First-principles data

- MnGa2Br4Cl4 [C2/m]: r2SCAN+U+rVV10 valence-band separation Ev1 − Ev2 within the VBM spin channel 0.32 eV
- Hf3C2S [P63/mmc]: r2SCAN meta-GGA Hf–C nearest-neighbor distance 2.24 Å, Hf–S nearest-neighbor distance 2.67 Å
- ZrGeTeSe3 [Cmc21]: r2SCAN+rVV10 theoretical band-gap energy 0.61 eV
- La2Co3PdAs4 [P-4m2]: r2SCAN meta-GGA principal component of the electric field gradient at the lanthanum site -0.52 ×10²¹ V/m², asymmetry parameter of the electric field gradient at La 0.43, La NQCC (absolute value) 2.59 MHz, highest zero-field quadrupole resonance frequency of the La nuclei 0.545 MHz
- Tb3Ni19B10 [C2/m]: r2SCAN meta-GGA formation energy -0.44 eV per atom
- AgAlP2Se6 [C2]: r2SCAN+rVV10 principal component of the electric field gradient at the silver site -1.77 ×10²¹ V/m², asymmetry parameter of the electric field gradient at Ag 0.31, principal component of the electric field gradient at the aluminum site -0.56 ×10²¹ V/m², asymmetry parameter of the electric field gradient at Al 0.20, Al NQCC (absolute value) 1.98 MHz, highest zero-field quadrupole resonance frequency of the Al nuclei 0.589 MHz
- V6RuRh [Cmmm]: r2SCAN meta-GGA real part of the dielectric function at 633 nm -11, imaginary permittivity ε″ at 633 nm 32
- KTl3In2I6 [C2/m]: r2SCAN+rVV10 shifted to the HSE06 gap static refractive index n(0) 2.36, high-frequency dielectric constant ε∞ 5.58, index of refraction n for 589 nm light 2.60, birefringence in the long-wavelength limit 0.004, birefringence (λ = 589 nm) 0.011, photon energy at which the direct absorption coefficient reaches 1 μm⁻¹ 2.53 eV